{"formula": "antipolar Pbca-ZrO2 with 6.25% of the host cations replaced by gadolinium and 6.25% by tantalum", "case": "stress-free, one quasi-random Zr28Gd2Ta2O64 cell", "xc": "r2SCAN+rVV10", "remark": "not checked against measurements", "shortest edge of the pseudocubic cell [Å]": 5.047, "middle edge of the pseudocubic cell [Å]": 5.096, "longest edge of the pseudocubic cell [Å]": 5.266}
{"formula": "tetragonal (P42/nmc) HfO2 with Ca on 6.25% of the cation sites and compensating vacancies on 3.12% of the O sites", "case": "clamped to the polar phase's (111) plane at -2% biaxial strain, in its own lowest orientation, one quasi-random Hf30Ca2O62 cell", "xc": "r2SCAN+rVV10", "remark": "not checked against measurements; the tetragonal cell is distorted, and is tetragonal only on average", "shortest edge of the pseudocubic cell [Å]": 5.065, "middle edge of the pseudocubic cell [Å]": 5.095, "longest edge of the pseudocubic cell [Å]": 5.118}
{"formula": "Ti-substituted Pbca HfO2 (antipolar orthorhombic), Ti/(all cations) = 6.25%", "case": "clamped to the polar phase's (111) plane at 0% biaxial strain, in its own lowest orientation, one quasi-random Hf30Ti2O64 cell", "xc": "r2SCAN+rVV10", "remark": "not checked against measurements", "shortest edge of the pseudocubic cell [Å]": 4.981, "middle edge of the pseudocubic cell [Å]": 5.035, "longest edge of the pseudocubic cell [Å]": 5.212}
{"formula": "P42/nmc tetragonal ZrO2:(Y,F), Y on 12.5% of cation sites, F on 6.25% of anion sites", "case": "stress-free, one quasi-random Zr28Y4O60F4 cell", "xc": "r2SCAN+rVV10", "remark": "not checked against measurements", "shortest edge of the pseudocubic cell [Å]": 5.128, "middle edge of the pseudocubic cell [Å]": 5.131, "longest edge of the pseudocubic cell [Å]": 5.226}
{"formula": "lanthanum–yttrium co-doped tetragonal Hf0.5Zr0.5O2 (P42/nmc), on 3.12% and 3.12% of cation sites respectively, with 1.56% of O sites vacant as compensation", "case": "stress-free, one quasi-random Hf15Zr15LaYO63 cell", "xc": "DFT-PBEsol", "remark": "not checked against measurements; the tetragonal cell is distorted, and is tetragonal only on average; the atoms moved further after the cell was relaxed, which leaves some stress", "shortest edge of the pseudocubic cell [Å]": 5.086, "middle edge of the pseudocubic cell [Å]": 5.093, "longest edge of the pseudocubic cell [Å]": 5.191}
{"formula": "Pca2₁ HfO2 with 3.12% Ba on cation sites, compensated by vacancies on 1.56% of O sites", "case": "clamped to the polar phase's (111) plane at +3% biaxial strain, in its own lowest orientation, one quasi-random Hf31BaO63 cell", "xc": "DFT-PBEsol", "remark": "not checked against measurements", "shortest edge of the pseudocubic cell [Å]": 5.086, "middle edge of the pseudocubic cell [Å]": 5.115, "longest edge of the pseudocubic cell [Å]": 5.322}
{"formula": "P21/c HfO2 with 3.12% of the cations replaced by Sr, charge-balanced by O vacancies at 1.56% site concentration", "case": "clamped to the polar phase's (001) plane at 0% biaxial strain, in its own lowest orientation, one quasi-random Hf31SrO63 cell", "xc": "r2SCAN+rVV10", "remark": "not checked against measurements", "shortest edge of the pseudocubic cell [Å]": 5.022, "middle edge of the pseudocubic cell [Å]": 5.243, "longest edge of the pseudocubic cell [Å]": 5.259}
{"formula": "t-phase (P42/nmc) HfO2 with an uncompensated O-vacancy concentration of 1.56% of O sites", "case": "clamped to the polar phase's (001) plane at -2% biaxial strain, in its own lowest orientation, Hf32O63 cell", "xc": "DFT (LDA)", "remark": "not checked against measurements", "shortest edge of the pseudocubic cell [Å]": 4.877, "middle edge of the pseudocubic cell [Å]": 5.078, "longest edge of the pseudocubic cell [Å]": 5.118}
{"formula": "Si-substituted Pbca Hf0.5Zr0.5O2 (antipolar orthorhombic), Si/(all cations) = 6.25%", "case": "clamped to the polar phase's (001) plane at +1% biaxial strain, in its own lowest orientation, one quasi-random Hf15Zr15Si2O64 cell", "xc": "r2SCAN+rVV10", "remark": "not checked against measurements", "shortest edge of the pseudocubic cell [Å]": 4.942, "middle edge of the pseudocubic cell [Å]": 5.073, "longest edge of the pseudocubic cell [Å]": 5.347}
{"formula": "non-polar orthorhombic (Pbcn) HfO2 with Si on 3.12% of the cation sites", "case": "stress-free, one quasi-random Hf31SiO64 cell", "xc": "r2SCAN+rVV10", "remark": "not checked against measurements", "shortest edge of the pseudocubic cell [Å]": 4.883, "middle edge of the pseudocubic cell [Å]": 5.175, "longest edge of the pseudocubic cell [Å]": 5.682}
{"formula": "P21/c ZrO2 with 3.12% of the cations replaced by Be, charge-balanced by O vacancies at 1.56% site concentration", "case": "clamped to the polar phase's (001) plane at +2% biaxial strain, in its own lowest orientation, one quasi-random Zr31BeO63 cell", "xc": "r2SCAN+rVV10", "remark": "not checked against measurements", "shortest edge of the pseudocubic cell [Å]": 5.132, "middle edge of the pseudocubic cell [Å]": 5.179, "longest edge of the pseudocubic cell [Å]": 5.375}
{"formula": "tetragonal (P42/nmc) HfO2 with Ce on 6.25% of the cation sites", "case": "clamped to the polar phase's (001) plane at 0% biaxial strain, in its own lowest orientation, one quasi-random Hf30Ce2O64 cell", "xc": "DFT-PBEsol", "remark": "not checked against measurements", "shortest edge of the pseudocubic cell [Å]": 5.045, "middle edge of the pseudocubic cell [Å]": 5.066, "longest edge of the pseudocubic cell [Å]": 5.247}
{"formula": "monoclinic (P21/c) Hf0.5Zr0.5O2 with La on 6.25% of the cation sites, Al on 6.25% of the cation sites and compensating vacancies on 3.12% of the O sites", "case": "stress-free, one quasi-random Hf14Zr14La2Al2O62 cell", "xc": "DFT-PBEsol", "remark": "not checked against measurements", "shortest edge of the pseudocubic cell [Å]": 5.119, "middle edge of the pseudocubic cell [Å]": 5.191, "longest edge of the pseudocubic cell [Å]": 5.286}
{"formula": "tetragonal P42/nmc Hf0.5Zr0.5O2 with Ge substituting 25% of the cations", "case": "stress-free, one quasi-random Hf12Zr12Ge8O64 cell", "xc": "r2SCAN+rVV10", "remark": "not checked against measurements; the tetragonal cell is distorted, and is tetragonal only on average", "shortest edge of the pseudocubic cell [Å]": 4.960, "middle edge of the pseudocubic cell [Å]": 5.013, "longest edge of the pseudocubic cell [Å]": 5.275}
{"formula": "tetragonal (P42/nmc) Hf0.5Zr0.5O2 with Zn on 9.38% of the cation sites and compensating vacancies on 4.69% of the O sites", "case": "stress-free, one quasi-random Zr15Hf14Zn3O61 cell", "xc": "DFT-PBEsol", "remark": "not checked against measurements; the tetragonal cell is distorted, and is tetragonal only on average", "shortest edge of the pseudocubic cell [Å]": 5.059, "middle edge of the pseudocubic cell [Å]": 5.106, "longest edge of the pseudocubic cell [Å]": 5.119}
{"formula": "Si-doped m-Hf0.5Zr0.5O2 (space group P21/c), 3.12 cat.% Si, with uncompensated O vacancies at 1.56% of O sites", "case": "stress-free, one quasi-random Zr16Hf15SiO63 cell", "xc": "DFT-HSE06", "remark": "not checked against measurements", "shortest edge of the pseudocubic cell [Å]": 5.119, "middle edge of the pseudocubic cell [Å]": 5.160, "longest edge of the pseudocubic cell [Å]": 5.320}
{"formula": "tetragonal P42/nmc ZrO2 with Ce substituting 3.12% of the cations", "case": "stress-free, one quasi-random Zr31CeO64 cell", "xc": "DFT-HSE06", "remark": "not checked against measurements", "shortest edge of the pseudocubic cell [Å]": 5.085, "middle edge of the pseudocubic cell [Å]": 5.085, "longest edge of the pseudocubic cell [Å]": 5.210}
{"formula": "P21/c monoclinic ZrO2 with 6.25% Al and 3.12% Ge cation-site substitution and 1.56% compensating O-site vacancies", "case": "stress-free, one quasi-random Zr29Al2GeO63 cell", "xc": "DFT-r2SCAN", "remark": "not checked against measurements", "shortest edge of the pseudocubic cell [Å]": 5.120, "middle edge of the pseudocubic cell [Å]": 5.159, "longest edge of the pseudocubic cell [Å]": 5.345}
{"formula": "Gd:Hf0.5Zr0.5O2 in the antipolar Pbca phase, 6.25 cation% Gd, with compensating V_O on 1.56% of O sites", "case": "clamped to the polar phase's (111) plane at -1% biaxial strain, in its own lowest orientation, one quasi-random Hf15Zr15Gd2O63 cell", "xc": "DFT-r2SCAN", "remark": "not checked against measurements", "shortest edge of the pseudocubic cell [Å]": 5.030, "middle edge of the pseudocubic cell [Å]": 5.094, "longest edge of the pseudocubic cell [Å]": 5.251}
{"formula": "cation-anion co-doped m-HfO2 (P21/c), Y on 6.25% of cation sites, F on 3.12% of anion sites", "case": "stress-free, one quasi-random Hf30Y2O62F2 cell", "xc": "DFT-r2SCAN", "remark": "not checked against measurements", "shortest edge of the pseudocubic cell [Å]": 5.142, "middle edge of the pseudocubic cell [Å]": 5.190, "longest edge of the pseudocubic cell [Å]": 5.320}
{"formula": "Mg:Hf0.5Zr0.5O2 in the antipolar Pbca phase, 3.12 cation% Mg, with compensating V_O on 1.56% of O sites", "case": "clamped to the polar phase's (001) plane at -1% biaxial strain, in its own lowest orientation, one quasi-random Zr16Hf15MgO63 cell", "xc": "r2SCAN+rVV10", "remark": "not checked against measurements", "shortest edge of the pseudocubic cell [Å]": 4.988, "middle edge of the pseudocubic cell [Å]": 5.101, "longest edge of the pseudocubic cell [Å]": 5.189}
{"formula": "silicon-doped HfO2 in the polar Pca2_1 phase, Si on 6.25% of cation sites", "case": "clamped to the polar phase's (001) plane at 0% biaxial strain, in its own lowest orientation, one quasi-random Hf30Si2O64 cell", "xc": "DFT-r2SCAN", "remark": "not checked against measurements", "shortest edge of the pseudocubic cell [Å]": 4.997, "middle edge of the pseudocubic cell [Å]": 5.033, "longest edge of the pseudocubic cell [Å]": 5.298}
{"formula": "aluminum-doped tetragonal Hf0.5Zr0.5O2 (P42/nmc), 6.25% of cation sites, with O vacancies on 1.56% (compensating) plus 3.12% (uncompensated) of O sites", "case": "stress-free, one quasi-random Hf15Zr15Al2O61 cell", "xc": "DFT-r2SCAN", "remark": "not checked against measurements", "shortest edge of the pseudocubic cell [Å]": 5.049, "middle edge of the pseudocubic cell [Å]": 5.054, "longest edge of the pseudocubic cell [Å]": 5.192}
{"formula": "tetragonal (P42/nmc) ZrO2 with uncompensated vacancies on 1.56% of the O sites", "case": "clamped to the polar phase's (001) plane at +2% biaxial strain, in its own lowest orientation, Zr32O63 cell", "xc": "r2SCAN+rVV10", "remark": "not checked against measurements; the tetragonal cell is distorted, and is tetragonal only on average", "shortest edge of the pseudocubic cell [Å]": 5.136, "middle edge of the pseudocubic cell [Å]": 5.163, "longest edge of the pseudocubic cell [Å]": 5.375}